First-principles data

Crystal, Case, Functional, Remark, Result
monoclinic (P21/c) ZrO2 with Li on 6.25% of the cation sites and compensating vacancies on 4.69% of the O sites, "stress-free, one quasi-random Zr30Li2O61 cell", r2SCAN+rVV10, not checked against measurements, polycrystalline bulk modulus in the Hill approximation 184 GPa; shear modulus (Voigt–Reuss–Hill average) 82 GPa
gaseous imidazole, -, binary-encounter-Bethe (BEB) theory on Hartree-Fock orbitals with an ωB97M-V threshold, not checked against measurements, total electron ionization cross section at 10 eV 0.180 Å²; total electron ionization cross section at 12 eV 0.647 Å²; total electron ionization cross section at 15 eV 1.58 Å²; total electron ionization cross section at 20 eV 3.35 Å²; total electron ionization cross section at 30 eV 6.31 Å²; total electron ionization cross section at 50 eV 9.03 Å²
[Au(C5H7O2)(H2O)3]²⁺ in aqueous solution, "square planar, singlet, ligand bound by 1 C; ligand, in any protonation state: acetylacetonate", B3LYP-D4/C-PCM with no outer waters, a structure keeps a stray imaginary mode, Au-C(ligand) coordination bond length 2.083 angstrom; distance from Au to the nearest coordinated water oxygen 2.017 angstrom; longest Au–OH2 bond length 2.172 angstrom
amorphous HfO2 surface at a coverage of 6.7 OH per nm², "surface Hf atom (bonded to 6 O, and to Cl of the adsorbate; 3.3 Å below the adsorbate-free surface's top heavy atom) beside intact adsorbed BCl3, coverage 0.84 per nm²", r2SCAN on r2SCAN+rVV10 geometries, "one small patch, and a learned potential made the glass; a bond of the surface opens", "Hf Bader charge (ground state) 2.61 e; QTAIM charge of Hf in the presence of the core hole, including the hole's charge 2.74 e"
5L WS2 (AbA/CaC/AbA/CaC/AbA stacking), "sites lettered from the bottom, anions in capitals", rev-vdW-DF2 with spin-orbit coupling, not checked against measurements, Γ-point valence band edge referenced to the upper vacuum level -5.381 eV; share of the VBM partial charge density in layer 1 from the bottom 6 %; share of the VBM partial charge density in layer 2 from the bottom 24 %; share of the VBM partial charge density in layer 3 from the bottom 40 %; share of the VBM partial charge density in layer 4 from the bottom 24 %; share of the VBM partial charge density in layer 5 from the bottom 6 %
"Si(OH)F2-F + H3O⁺(aq) (acid hydrolysis, Si–F cleavage)", "3 further explicit waters, etchant at 1 mol/L, associative path", DLPNO-CCSD(T)/CBS//B3LYP-D4 plus ωB97M-V/SMD solvation, "this method missed its lab check; probably too high, as the hydronium must stay beside the bond", ΔG of the product complex vs. separated reactants (25 °C) 67.8 kJ/mol
fourth transition state in the aqueous cleavage of the Ta-O bond of TaO(OH)2-OTaO(OH)2 (a cluster model of Ta2O5) by H2O2 (keeping its O-O bond), "3 further explicit waters, etchant at 1 mol/L, a path on which the metal first binds the new group; at this point: 2 H transfers", B3LYP-D4/C-PCM, -, d(Ta–O) for the bond to the leaving group 2.028 angstrom; modulus of the imaginary frequency ωi 673 1/cm
rutile TiO2, "(110) film strained 25% of the way to the lattice of RuO2, space group Cmmm, the ideal rutile cell's axes a ≤ b", DFT (LDA), not checked against measurements; functionals disagree on whether it's polar; undoped rutile TiO2 comes out much too soft, ionic polarization calculated from formal charges 0.0 μC/cm2
"single Cu adatom at an Ag-substituted A-type step of Cu(111), with every second edge atom replaced by Ag", -, r2SCAN+rVV10, this method missed its lab check on metal adatoms; the added element's arrangement is assumed, "adatom binding energy at the foot of the step, relative to the free atom (negative if bound) -3.762 eV"
"silicon (110) surface, fully hydrogen-terminated with one H per top Si atom, after adsorbing 4.8 HF per nm²", "removal of one surface atom as SiF3(g), 1.25 nm² cell", HSE06//r2SCAN+rVV10, "not checked against measurements; a rebuilt layer, which a real surface needn't reach; an upper bound", "removal energy of the most easily removed site found, with surface species providing any ligands 2.76 eV"
pristine Mo(110), "reaction [CH3S]* + MoO2Cl2 → Cl* + [CH3S]MoO2Cl at a full inhibitor layer of methanethiol (bound by MeSH → CH3S* + ½ H2; 7.8 per nm²), 1.54 nm² cell, gas at 10 Pa", transition-state theory on rev-vdW-DF2//r2SCAN+rVV10, "not checked against measurements; an unconfirmed saddle; the adsorbed precursor is ionized, so this holds only at about one per cell; with estimated vibrations", "common logarithm of the forward reaction rate coefficient (per second, from the adsorbed state) at 400 °C -2.5"
Ge(100)-(2×1) passivated with one Cl per dimer atom (two per dimer), "etch step (*Ge)2GeCl2 + HCl(g) → (*Ge)GeCl3 + *GeH (HCl breaking the Ge-Ge back bond; once the site has reacted with 1 Cl2), 1.28 nm² cell", r2SCAN+rVV10, includes the strain of a crowded layer, "ZPE(TS) − ZPE(adsorbed state) -0.02 eV; zero-point energy correction to the transition-state energy, relative to the separated reactants 0.01 eV; ΔZPE of adsorption before reaction 0.03 eV; ΔZPE of reaction (separated reactants → product) 0.06 eV"